{"compound": "O at the fcc Cu Σ19(331)[1-10] symmetric tilt grain boundary", "system": "one solute atom per 1.11 nm²", "method": "GGA-PBEsol", "remark": "the same calculation in r2SCAN missed its lab check", "segregation energy from interstitial solution in bulk copper to the energetically most favourable site (negative if bound) [eV]": -1.11}
{"compound": "GaInO4Zn", "space_group": "R3m", "system": "Be-on-Zn substitution, ordered model, neutral, 1e20 defects/cm³", "method": "PBEsol (partly with r2SCAN force constants) + T-matrix and Boltzmann transport", "remark": "the same calculation in r2SCAN missed its lab check; the real, disordered material conducts heat much less well", "mean phonon-defect scattering rate at 0.5 THz (force-constant perturbation only) [ns⁻¹]": 0.015, "mean phonon-defect scattering rate at 1 THz (force-constant perturbation only) [ns⁻¹]": 0.17, "mean phonon-defect scattering rate at 1.5 THz (force-constant perturbation only) [ns⁻¹]": 0.85, "mean phonon-defect scattering rate at 2 THz (force-constant perturbation only) [ns⁻¹]": 1.9, "mean phonon-defect scattering rate at 3 THz (force-constant perturbation only) [ns⁻¹]": 29, "mean phonon-defect scattering rate at 4 THz (force-constant perturbation only) [ns⁻¹]": 43}
{"compound": "the gas-phase ion-pair formation e⁻ + AlMe(iBu) → Al(iBu)⁺ + CH3⁻ + e⁻", "method": "CCSD(T)//ωB97X-D3(BJ)", "remark": "not checked against measurements", "thermochemical onset at 0 K [eV]": 9.15}
{"compound": "gas-phase reaction Ca(OiPr)2 → Ca(OH)(OiPr) + propene", "method": "transition-state theory on r2SCAN-D4//PBE0-D3(BJ)", "remark": "not checked against measurements", "log10 k_uni (s⁻¹) in the high-pressure limit at 200 °C": -15.4, "log10 k_uni (s⁻¹) in the high-pressure limit at 300 °C": -10.3, "log10 k_uni (s⁻¹) in the high-pressure limit at 400 °C": -6.8}
{"compound": "amorphous SiO2 with 4.1 F per nm²", "system": "reaction RuO4 → RuO4* (with its Ru=O added across a bond of the surface's Si, which opens), 1.45 nm² cell", "method": "r2SCAN+rVV10", "remark": "this method missed its lab check on barriers; a higher saddle may lie on the way; an unconfirmed saddle; one patch of a glass that a learned potential made; the slab has a lower form", "activation energy Ea referenced to the adsorbed state [eV]": 1.03, "transition-state level, with the zero of energy at the separated reactants [eV]": 0.52}
{"compound": "4H-SiC", "space_group": "P63mc", "system": "S on Si's site, on the quasi-cubic site of Si, net spin 0 μB at charge +2 and 1 μB at charge +1", "method": "HISS", "remark": "the same atoms are lower as another defect", "offset ΔQ of the potential energy curve minima for charge states +2 and +1 [amu^½ Å]": 2.17, "maximum atomic displacement between charge states +2 and +1 [Å]": 0.42}
{"compound": "reaction PF* → F* + P* on Mo/N-terminated β-Mo2N(001)", "method": "RPBE//rev-vdW-DF2", "remark": "not checked against measurements", "reaction energy at infinite separation of the adsorbed species [eV]": -1.14}
{"compound": "tetragonal (P42/nmc) Hf0.5Zr0.5O2 co-doped with La on 6.25% and Y on 6.25% of the cation sites, with compensating vacancies on 3.12% of the O sites", "system": "stress-free, one quasi-random Hf14Zr14La2Y2O62 cell", "method": "r²SCAN", "remark": "not checked against measurements", "short lattice constant of the pseudocubic cell [Å]": 5.146, "median of the three pseudocubic lattice parameters [Å]": 5.151, "long-axis lattice parameter of the pseudocubic cell [Å]": 5.186}
{"compound": "free-standing ZrO2 slab (parent phase: polar orthorhombic Pca21, orientation: (101), cation layers: 8)", "system": "polar axis c, with 3 H2O taken up on each face and 1 × (H⁺ taken off on the positive face and H⁺ added on the negative face) per 37 Å² cell", "method": "r2SCAN+rVV10", "remark": "not checked against measurements", "relaxation of the metal-layer spacing d_7,8 compared with the bulk crystal (first layer on the positive side of the polarization) [%]": -1.7}
{"compound": "HfO4Si", "space_group": "I41/amd", "system": "P-on-Si substitution, net spin 0 μB at charge -1 and 1 μB at charge -2", "method": "HISS", "remark": "it has rearranged away from the named sites; one charge is never the lowest (negative U); such values missed their lab check", "E_abs for electron photoemission to the conduction band from q = -2 (vertical) [eV]": 2.87, "vertical optical emission energy, defect to valence band, charge -2 before capture [eV]": 5.34}
{"compound": "gaseous ClCO", "system": "name: chloroformyl radical", "method": "ωB97M-V//ωB97X-D3(BJ)", "ionization energy (adiabatic) [eV]": 8.30}
{"compound": "Pbcn Hf0.5Zr0.5O2 (101) slab in vacuum (8 cation layers)", "system": "indexed on a 4.9 × 5.7 × 5.2 Å cell, Hf and Zr in alternate planes, bare", "method": "r2SCAN+rVV10", "remark": "this method missed its lab check; it may have no barrier to the lower form; only metastable", "interlayer relaxation between cation layers 1 and 2 relative to the bulk (numbered from the surface with the higher vacuum level) [%]": -33.5, "interlayer relaxation between cation layers 2 and 3 relative to the bulk (numbered from the surface with the higher vacuum level) [%]": 19.1, "interlayer relaxation between cation layers 3 and 4 relative to the bulk (numbered from the surface with the higher vacuum level) [%]": -10.9, "interlayer relaxation between cation layers 4 and 5 relative to the bulk (numbered from the surface with the higher vacuum level) [%]": 8.2, "interlayer relaxation between cation layers 5 and 6 relative to the bulk (numbered from the surface with the higher vacuum level) [%]": -9.2, "interlayer relaxation between cation layers 6 and 7 relative to the bulk (numbered from the surface with the higher vacuum level) [%]": 20.2}
{"compound": "amorphous In-Ga-Zn oxide (In:Ga:Zn = 2:1:2)", "system": "O atom (bonded to 2 In and 1 Ga; 3.22 Å from the defect) at an O vacancy holding two H (charge +2; as one H on metal and a hydroxyl; the missing O was bonded to 2 In, 1 Ga and 1 Zn; nearest metals Zn at 1.9 Å, In at 2.2 Å, Ga at 2.4 Å, In at 2.6 Å and Zn at 3.2 Å)", "method": "LAK on r2SCAN geometries", "remark": "such values missed their lab check; a learned potential made the glass", "C_Q (e²qQ/h) of ¹⁷O [MHz]": 4.90}
{"compound": "the reaction Al(CH3)2* + TiI4* → Al(CH3)2I* + TiI3* on Al-terminated Al3Ti(110)", "method": "r2SCAN+rVV10//rev-vdW-DF2", "remark": "the same calculation in rev-vdW-DF2 missed its lab check; may include the slab's own magnetism; the saddle is only one stage's, and another may be higher; DFT didn't follow the whole path; further bonds break past the saddle", "activation energy Ea (reference: reactants adsorbed separately) [eV]": 0.18}
{"compound": "CoSi(100) slab with one Ni atom substituted at the Co site 3.0 Å below its Co/Si-terminated surface", "method": "BEEF-vdW on rescaled rev-vdW-DF2 geometries", "remark": "the same calculation in rev-vdW-DF2 missed its lab check on pure metals; the clean slab may be magnetic", "substitution energy (Ni taken from ferromagnetic solid Ni, Co returned to ferromagnetic solid Co) [eV]": 0.05}
{"compound": "gas-phase dissociative electron attachment e⁻ + InMe(OMe) → In(OMe)⁻ + CH3", "method": "B2GP-PLYP-D3(BJ)//ωB97X-D3(BJ)", "remark": "not checked against measurements", "thermochemical onset at 0 K [eV]": 0.45}
{"compound": "YB2C2", "space_group": "P4/mbm", "system": "r2SCAN structure", "method": "PBEsol + Boltzmann transport with a constant mean free path", "remark": "the same calculation in r2SCAN missed its lab check", "ordinary RH (B ∥ a, B → 0, 295 K) [×10⁻¹⁰ m³/C]": -3.08, "RH (ordinary, B → 0, B ∥ c, T = 295 K, negative if electron-like) [×10⁻¹⁰ m³/C]": -1.70, "295 K ordinary Hall coeff. (low field, avg. over directions, − for electrons, + for holes) [×10⁻¹⁰ m³/C]": -2.62}
{"compound": "carbon dangling bond back-bonded to three silicon atoms near the interface of SiO2 on the polar basal faces of 4H-SiC (model #4)", "system": "0.8 Å into the 4H-SiC from interface 2, the C face, (000-1), of 4H-SiC against SiO2, total charge 0, reaction: C• + H2 → C-H + H", "method": "LC-ωPBE", "remark": "one path at one site in one model; the products have a lower arrangement; the same calculation in HSE06 missed its lab check", "reverse energy barrier [eV]": 0.37, "energy change of the reaction (products minus reactants) [eV]": -0.20}
{"compound": "a-Si3N4 with 4.3 NH2/nm² and 4.3 NH/nm²", "system": "bis(acetylacetonato)dioxomolybdenum adsorbed on a full inhibitor layer of acetylacetone (enol) (bound by Hacac + NH2* → C5H7O2* + NH3; 3.4 per nm²), less one molecule per cell,, 1.16 nm² cell, gas at 10 Pa", "method": "transition-state theory on ωB97M-V//r2SCAN+rVV10", "remark": "not checked against measurements; crowded by its periodic images; one patch of a glass that a learned potential made; the slab has a lower form; with estimated vibrations", "log10 of the equilibrium fractional coverage by the intact molecule at 250 °C, ignoring reactions": -4.3}
{"compound": "reaction Rh(CH2CHCH2)3(g) + AlCl3(g) + 3 H2(g) → RhAl(s) + 3 CH3CHCH2(g) + 3 HCl(g)", "method": "r2SCAN+rVV10//rev-vdW-DF2", "remark": "this method missed its lab check, putting depositions too far uphill", "electronic energy change of the reaction, ΔE [eV]": -1.17, "free energy change of the reaction at 200 °C, 1 bar of each gas [eV]": -2.11, "free energy change of the reaction at 300 °C, 1 bar of each gas [eV]": -2.35, "free energy change of the reaction at 400 °C, 1 bar of each gas [eV]": -2.58}
{"compound": "amorphous In-Ga mixed oxide with a molar In-to-Ga ratio of 1:1", "system": "Ga atom (bonded to 5 O; 3.37 Å from the defect) at interstitial H (charge -1; as H on metal; nearest metals In at 1.9 Å, In at 2.3 Å, In at 2.7 Å, In at 3.2 Å and Ga at 3.4 Å)", "method": "LAK on r2SCAN geometries", "remark": "such values missed their lab check; a learned potential made the glass; usually not the lowest form at this charge", "⁷¹Ga quadrupole coupling constant (C_Q) [MHz]": -11.1}
{"compound": "gaseous NbI", "system": "name: niobium monoiodide", "method": "ωB97M-V//ωB97X-D3(BJ)", "multiplicity of the most stable spin state": 5}
{"compound": "CH3CHC(O)CCHC/Mo(110) adsorption system", "method": "rev-vdW-DF2", "nearest-neighbour C_ads–Mo_surf distance [Å]": 2.07, "nearest-neighbour O_ads–Mo_surf distance [Å]": 2.14, "longest C–C bond in the adsorbed species [Å]": 1.51, "C–O bond length in the adsorbate [Å]": 1.38}
{"compound": "sinoite (N2OSi2)", "system": "Fe-on-Si substitution", "method": "DD-RSH-CAM", "remark": "this method missed its lab check on levels", "ZPL energy for hole capture by the -2 charge state [eV]": 6.05, "lattice reorganization energy λ (h⁺ capture, initial q = -2) [eV]": 0.92, "⟨ħω⟩ (h⁺ capture, initial q = -2) [meV]": 109, "lower bound on the electron–phonon coupling strength (Huang–Rhys S) for hole capture at defect charge -2": 8.4, "classical activation energy for non-radiative capture of a hole by the defect with charge -2 [eV]": 7.19, "PL peak position for radiative hole capture by the -2 charge state [eV]": 5.14}
{"compound": "reaction Me-amd* → CH3NC(CH3)NCH2* + H* on Ir(111)", "system": "Me-amd: N,N'-dimethylacetamidinate", "method": "rev-vdW-DF2", "remark": "not checked against measurements", "reaction energy at infinite separation of the adsorbed species [eV]": -0.35}
{"compound": "contact between two silicon-terminated (111) faces of fluorite-phase CoSi2 with 3.3 fluorine atoms per square nanometer in between", "system": "listed from the bottom up, close-packed rows parallel, the two leads aligned", "method": "LAK + Landauer transport", "remark": "the same calculation in r2SCAN missed its lab check on sharp joins of pure metals; an idealized interface; may not be converged", "areal resistance [fΩ m²]": 1.30, "average electron reflection coefficient [%]": 51.6, "Landauer conductance divided by cross-sectional area [×10¹⁵ S/m²]": 0.3979}
{"compound": "sapphire (Al2O3)", "system": "C-on-O substitution, charge +1, spin 1/2, about C1 symmetry, nucleus: Al with 5 O at 1.85 to 2.00 Å and 1 C at 2.06 Å, 2.06 Å from the atom with the most spin", "method": "PBEsol on HSE06 geometries", "remark": "this charge is never the stable one; the isotropic part lacks core polarization", "isotropic component of the aluminum-27 hyperfine interaction [MHz]": 47.7, "²⁷Al anisotropic hyperfine constant b (A∥ = a + 2b) [MHz]": 7.06}
{"compound": "Cl/Si(001)-(2×1), Cl-covered everywhere but the reaction site", "system": "reaction H* + H* → H2(g) (recombinative desorption) at the two atoms of one dimer (Ge-H and Ge-H), 2.36 nm² cell", "method": "transition-state theory on ωB97M-V//r2SCAN+rVV10 with a CCSD(T) cluster correction", "remark": "r2SCAN+rVV10 missed its lab check on barriers", "lg(k/s⁻¹) at 400 °C": -4.7, "lg(k/s⁻¹) at 600 °C": -0.5, "lg(k/s⁻¹) at 800 °C": 2.2, "lg(k/s⁻¹) at 1000 °C": 4.0}
{"compound": "Hf2Si", "space_group": "I4/mcm", "system": "0.2 at.% excess Hf", "method": "RPBE + dilute-defect thermodynamics", "remark": "the same calculation in r2SCAN missed its lab check on diffusion in compounds; a lower path may exist", "in-plane (⟂ c) effective diffusion activation energy at 300 °C, Si vacancy mechanism, including formation and migration terms [eV]": 6.24, "Q_eff ⊥ c (300 °C, Hf antisite-vacancy pair, formation + migration) [eV]": 5.44, "Q_eff ⊥ c (300 °C, Si antisite-vacancy pair, formation + migration) [eV]": 12.08, "in-plane (⟂ c) effective diffusion activation energy at 300 °C, divacancy mechanism, including formation and migration terms [eV]": 6.05, "Q_eff (E_f + Em) for diffusion via Hf interstitials, ⊥ c, 300 °C [eV]": 6.34, "Q_eff (E_f + Em) for diffusion via Si interstitials, ⊥ c, 300 °C [eV]": 7.99}
{"compound": "an isolated pair of neutral Ne and Ba atoms", "system": "lowest electronic state found, spin-unrestricted", "method": "scalar-relativistic r2SCAN", "spin-squared expectation value ⟨S²⟩ at 0.6 Å": 2.15, "spin-squared expectation value ⟨S²⟩ at 0.7 Å": 0.00, "spin-squared expectation value ⟨S²⟩ at 0.8 Å": 0.00, "spin-squared expectation value ⟨S²⟩ at 0.9 Å": 0.00, "spin-squared expectation value ⟨S²⟩ at 1 Å": 0.00, "spin-squared expectation value ⟨S²⟩ at 1.1 Å": 0.00}
{"compound": "fluorinated silicate glass (SiOF) containing 7 at.% F (Si36F8O68 cell)", "system": "one HF molecule, at one cell's lowest site, centred 2.76 Å from the nearest atom of the undisturbed glass, closest contact H to O 1.72 Å", "method": "r2SCAN on r2SCAN+rVV10 geometries", "remark": "not checked against measurements; the glass is a bond-switching model", "E_sol (vs. free gas, < 0 if bound) [eV]": -0.39}
{"compound": "MnP-type NiSi", "space_group": "Pnma", "system": "Ru-on-Ni substitution", "method": "GGA-PBEsol", "remark": "not checked against measurements", "relaxation volume [Å³]": 5.4, "strain derivative of the formation energy under tensile biaxial strain in the (001) plane [meV/%]": -4, "dE_f/dε (uniaxial stress ∥ [100], tensile ε > 0) [meV/%]": -33}